DFT results

monoclinic HfO2 (space group P21/c), Nb on Hf's site next to a vacancy of O, on the O site with 4 Hf neighbours at a mean 2.20 Å, net spin 1 μB at charge -2 and 2 μB at charge -3, in a metastable form at charge -3 | DD-r²SCAN (remark: such values missed their lab check) | reorganization energy in charge state -2, from the optimized geometry of charge state -3 0.84 eV | electron–phonon coupling strength (Huang–Rhys factor) in charge state -2, from the geometry of charge state -3 24 | effective phonon frequency ħΩ for charge state -2 in the -2/-3 configuration coordinate diagram 27 meV | effective phonon frequency ħΩ for charge state -3 in the -2/-3 configuration coordinate diagram 27 meV
amorphous In-Ga-Zn-O (In:Ga:Zn = 2:1:2), In atom (neighbours O at 2.09, 2.15, 2.24, 2.26, 2.37 and 2.38 Å; nearest metal Ga at 3.11 Å; 5.3 Å from the defect) at an O vacancy (charge +1; the missing O was bonded to 1 In and 2 Ga; nearest metals Ga at 1.7 Å, Ga at 1.9 Å, In at 2.6 Å, Ga at 3.1 Å and Zn at 3.4 Å) | LAK on r²SCAN geometries (remark: a learned potential made the glass; this form is never the stable one in HSE06) | s-projected atomic spin population (PAW sphere) 0.001 electrons | n_p↑ − n_p↓ within the atomic PAW sphere 0.001 electrons | n_d↑ − n_d↓ in the atom's PAW sphere 0.001 electrons
Al(CH3)Cp adsorbed on Al-terminated Al3Ti(110) | RPBE//rev-vdW-DF2 (remark: the same calculation in rev-vdW-DF2 missed its lab check) | formation energy referenced to solid Al and gas-phase CH4 and H2 6.90 eV
Al/Pd-terminated B20 PdAl(210) with a flat, clean surface, cut with its top layer 0.21 Å above the next (Al/Pd) layer, primitive surface cell | PBEsol + Boltzmann transport (remark: the same calculation in r2SCAN missed its lab check on pure metals; leaves out conduction by topological surface states) | 1 - p (0 for a specular surface) 0.624 | ⟨Δρ·d⟩ per surface, average over current directions, thick film 21.70 μΩ cm nm | excess resistivity × film thickness per surface, thick-film limit, for current flow along [001] 19.21 μΩ cm nm | excess resistivity × film thickness per surface, thick-film limit, for current flow along [1-20] 24.23 μΩ cm nm | degree of diffuse electron scattering 1 - p without relaxation (0 when purely specular) 0.627 | Δρ·d per surface, thick-film limit, p = 0 34.80 μΩ cm nm
dehydrated amorphous SiO2 with strained, exposed Si sites and 1.4 free OH/nm², C atom (bonded to 3 C and Hf; one of 2 alike) of intact adsorbed Hf(MeCp)2Me(OMe), surface concentration Γ = 0.69 nm⁻² | r²SCAN ΔSCF on r²SCAN+rVV10 geometries (remark: its lab check passed, but had no case like this; one small patch, and a learned potential made the glass; the surface is metastable, as it has a lower form) | C 1s BE (vs. E_vac of the adsorbate-free surface, one-point calibration to experiment) 289.75 eV
gaseous Mo(MeCp)(NO), name: (methylcyclopentadienyl)(nitrosyl)molybdenum | binary-encounter-Bethe (BEB) theory on Hartree-Fock orbitals with an ωB97M-V threshold (remark: not checked against measurements; its ionization threshold is unsure; Hartree-Fock's electronic state may differ from DFT's; a ground state's spin is unsure) | maximum total ionisation cross section by electron impact 20.7 Å² | electron kinetic energy at the ionisation cross-section peak (E_peak) 78 eV
clean W(110), Mo atom (in MoO2; bonded to 2 O, and to 3 W of the surface) of the adsorbed product of the step MoO2Cl* → MoO2* + Cl* (earlier: MoO2Cl2 dissociates at its bond to Cl), surface concentration Γ = 0.88 nm⁻² | RPBE ΔSCF on r²SCAN+rVV10 geometries (remark: its lab check passed, but had no case like this; its calibration, in a metal, may not carry over; the product may have lower forms; less sure for a transition metal in a compound) | Mo 3d5/2 core-level binding energy (CLBE, Fermi-level reference, aligned to one measured peak) 227.31 eV
gas-phase ion-pair formation e⁻ + SbH2Ph → SbH2⁻ + Ph⁺ + e⁻ | CCSD(T)//ωB97X-D3(BJ) (remark: not checked against measurements) | thermochemical threshold E_th(0 K) 9.72 eV
a-Al2O3 (7.2 OH/nm²), reaction O-H* + Ru(EtCp)2 → O-Ru(EtCp)* + EtCpH (Ru(EtCp)2 = bis(ethylcyclopentadienyl)ruthenium) at a full inhibitor layer of (dimethylamino)trimethylsilane (bound by SiMe3(NMe2) + H* → SiC3H9* + C2H7N; 2.7 per nm²), 1.11 nm² supercell | r²SCAN+rVV10 (remark: not checked against measurements; one patch of a glass that a learned potential made; the slab has a lower form) | overall reaction energy, separated reactants to separated products 1.92 eV
4H-SiC (space group No. 186), silicon vacancy, 4H polytype, charge -2, spin 1, on the quasi-cubic site of Si, about Cs symmetry, nucleus: Si with 4 C at 1.82 to 1.90 Å, 3.69 Å from the atom with the most spin, mean of 2 alike | PBEsol on HSE06 geometries (remark: not fully relaxed; the isotropic part lacks core polarization) | isotropic hyperfine constant a(²⁹Si) 9.55 MHz | axial component b of the ²⁹Si hyperfine tensor (A∥ = a + 2b) 0.15 MHz
wurtzite Al0.67Sc0.33N co-doped with Ca on 2.08% of cation sites and O on 2.08% of anion sites, 0 GPa, Al31Sc16CaN47O quasirandom supercell, single configuration | r²SCAN+rVV10 | unit-cell volume per cation site 23.20 Å³ | c-to-a ratio 1.522 | mean dimensionless internal parameter, u 0.3973
transition state of the gas-phase reaction Si(CH3)3(NHSi(CH3)3) + SiH(OSiH3)3 → SiH(CH3)3 + Si(CH3)3(NHSi(OSiH3)3), singlet path; second reactant: a molecular model of a hydride; surface modeled: silica | ωB97X-D3(BJ) | Si-N distance (breaking bond) 2.04 angstrom | MBO of the breaking Si–N bond 0.58 | Si-H distance (breaking bond) 1.93 angstrom | MBO of the breaking Si–H bond 0.25 | length of the developing silicon–hydrogen bond 1.64 angstrom | Mayer bond order of the developing silicon–hydrogen bond 0.60
H/Ru(0001) with 11.9 H atoms nm⁻² adsorbed on the originally clean surface, reaction 1/2 H2(g) → H(surface), 0.76 nm² surface cell | RPBE//r²SCAN+rVV10 (remark: r2SCAN+rVV10 missed its lab check) | mean energy change of the reaction on going from zero to this coverage -0.42 eV | coverage-averaged reaction energy, 7.9 nm⁻² → this coverage -0.38 eV
the gas-phase reaction Sn(NH2)2(NMe2)2 → Sn(NH2)2(NMe2) + NMe2 | a collision-limit estimate on ωB97M(2)//PBE0-D3(BJ) (remark: not checked against measurements) | upper bound on log10(k∞/s⁻¹) at 200 °C -7.5 | upper bound on log10(k∞/s⁻¹) at 300 °C -2.6 | upper bound on log10(k∞/s⁻¹) at 400 °C 0.8
β-Si3N4(0001) surface terminated with 6.0 NH2 and 6.0 NH per nm², band of the symmetric N-H stretch of weakly hydrogen-bonded NH2 bonded to Hf and Si (one mode per cell) at the reacting site before the step N-HfCl3* + NH3 → N-HfCl2(NH2)* + HCl (earlier: HfCl4 binds at N-H and loses Cl as HCl), cell area 1.5 nm² | r²SCAN+rVV10 (remark: such values missed their lab check in r2SCAN+rVV10) | harmonic frequency ω 3458 cm-1 | harmonic frequency ω of the deuterated analog (D for H) 2501 cm-1
the aqueous reaction HOOCCOOH + Zn(OH)(OIn(OH)2(H2O))(H2O)2 → In(OH)2(OC(O)(C(O)(OH)))(H2O) + Zn(OH)2(H2O)2, undissociated molecules at 1 mol/L in pure water, no explicit solvent | PBE0-D3(BJ)/SMD//B3LYP-D4 (remark: checked against only a few measurements) | free energy of reaction ΔG_r (T = 25 °C) 20.3 kJ/mol
isolated system of one neutral arsenic atom and one neutral mercury atom, lowest-energy state found, zero impact parameter, as a function of c.m. collision energy | scalar-relativistic r²SCAN (remark: not checked against measurements) | r_min at 1000 eV 0.690 angstrom | r_min at 3000 eV 0.508 angstrom
InP (space group No. 216), In_P substitutional defect in the P core of a 60° full dislocation, Burgers vector 1/2⟨110⟩, line along ⟨110⟩, glide plane (111), core structure: glide set, with a 5/7 ring and a single period, one defect per 16.7 Å of line | DFT (r2SCAN) | shortest interatomic distance to In at the core in charge state +2 2.46 angstrom | net atomic charge of In at the dislocation core from Löwdin population analysis, charge state +2 0.24 e | separation between the most favourable binding site and the centre of the dislocation core in charge state +2 1.0 angstrom | excess Voronoi volume, in the undecorated dislocation core, of the lowest-energy site for defect charge +2 1.0 %
MgO, platinum interstitial, chemical potentials referenced to the elemental phases | rev-vdW-DF2 with HSE06 band edges (remark: a lower state may be missing; not checked against measurements) | E_form (E_F at midgap) 10.66 eV | stable charge state q at midgap E_F 0.00 e
a-InGaZnO4 cooled at a rate of 270 × 10¹² K/s, O atom (neighbours Ga at 1.81 Å (which has 4 O), Ga at 1.88 Å (5 O), Zn at 1.97 Å (5 O)), non-defective cell, melt-quench realization 4, spectrum broadened by 1 eV, photon energies calibrated using the experimental ZnO peak | LAK with a full core hole on r²SCAN geometries (remark: not checked against measurements; a learned potential made the glass) | O K-edge σ_abs at peak 1 of 3 1.33 Mb | oxygen K-edge photoabsorption cross section at peak 2 of 3 1.26 Mb | O K-edge absorption cross section at the 3rd of 3 peaks 0.51 Mb
gaseous IrH2Cl⁺, cation of: chlorodihydridoiridium | ωB97M-V//ωB97X-D3(BJ) | ground state multiplicity M 2
hexagonal CdSe, silicon interstitial | r²SCAN+rVV10 | d_NN(Si–Se) at q = +2 2.56 angstrom | d_NN(Si–Se) at q = 0 2.38 angstrom
the transition state of the gas-phase ligand exchange NiCp2 + AlCl3 → NiCpCl + AlCpCl2, triplet path, step 1 of 2 | ωB97X-D3(BJ) | r(Ni–C) of the scissile bond 2.12 angstrom | Mayer bond order (MBO) of the Ni–C bond cleaved during the reaction 1.22 | r(Al–Cl) of the scissile bond 2.13 angstrom | Mayer bond order (MBO) of the Al–Cl bond cleaved during the reaction 1.05 | nickel–chlorine distance for the bond that the reaction forms 3.14 angstrom | Ni-Cl MBO (bond formed on reaction) 0.10
Ta (space group No. 229), (112)[-1-11] shear at a constant hydrostatic pressure of 8 GPa, other stress components relaxed, stress and strain relative to the hydrostatic state | DFT (r2SCAN) (remark: past the first instability in r2SCAN) | interatomic distance of the Ta-Ta neighbours stretched most by the load at 17.5% strain in shear 3.557 angstrom | interatomic distance of the Ta-Ta neighbours stretched most by the load at 19.5% strain in shear 3.592 angstrom | interatomic distance of the Ta-Ta neighbours stretched most by the load at 21% strain in shear 3.620 angstrom | interatomic distance of the Ta-Ta neighbours stretched most by the load at 22.8% strain in shear 3.652 angstrom | interatomic distance of the Ta-Ta neighbours stretched most by the load at 24.5% strain in shear 3.685 angstrom
the gas-phase reaction ZnCl(SH) → ZnCl + SH | CCSD(T)//PBE0-D3(BJ) (remark: not checked against measurements) | DH_298 (bond dissociation enthalpy) 354.3 kJ/mol
2H-MoS2, ruthenium interstitial | r²SCAN+rVV10 (remark: this charge state isn't settled) | d_NN(Ru–S) at q = 0 2.18 angstrom
HCOOH(ads) → COOH(ads) + H(ads) on Mo(110) at an O precoverage of 6.2 nm⁻², surface cell area 1.12 nm² | rev-vdW-DF2 (remark: this method missed its lab check on clean surfaces' barriers; the layer rearranges into a higher form than its reference, and a lower one may exist; the barrier may be too high, as the path starts above the reactants' lowest state) | activation energy from the adsorbed reactant 0.37 eV
nitrogen atom replacing selenium in a free-standing GaSe monolayer | hybrid DFT (HSE06) (remark: not checked against measurements) | neutral-state formation energy with gaseous N2 and solid selenium as the reference phases 2.63 eV
CCHCHCC* dissociation into CCHCHC* and C* on Ir(211) | harmonic transition-state theory on RPBE//rev-vdW-DF2 (remark: the barrier may be too low, as DFT didn't follow the whole path) | log10 of the forward rate constant in s⁻¹ at 200 °C 2.1 | log10 of the forward rate constant in s⁻¹ at 300 °C 4.1 | log10 of the forward rate constant in s⁻¹ at 400 °C 5.5 | log10 of the reverse reaction rate per site in s⁻¹ at unit coverages and 300 °C 3.3
Ge_Al point defect in the uppermost plane of the Al-terminated (110) facet of γ-TiAl, indexed on the four-atom unit cell | rev-vdW-DF2 (remark: this method missed its lab check on pure metals) | Ge-for-Al substitution energy vs. solid germanium and aluminum -0.59 eV | energy of the impurity at this site relative to the same kind of site 5.5 Å deep (negative means more stable here) -0.31 eV
hydrogen-terminated silicon (100)-(2×1) with one hydrogen atom at each end of every dimer, band of the bend of SiH bonded to three Si (2 modes per cell) at the reacting site after the step Si-H* + HfCp(NMe2)3 → Si-Hf(C5H5)(NMe2)2* + HNMe2, cell area 1.2 nm² | r²SCAN+rVV10 (remark: the product may have lower forms) | ω_harm (lowest mode of the band) 612 cm-1 | maximum harmonic wavenumber among the band's modes 641 cm-1
Ga0.75Sc0.25N (zinc blende, compensating vacancies: 2.08% of cation sites, 2.08% of N sites), 0 GPa, Ga35Sc12N47 quasirandom supercell, single configuration | DFT (r2SCAN) (remark: not checked against measurements) | energy referenced to the wurtzite polymorph 64.6 meV per formula unit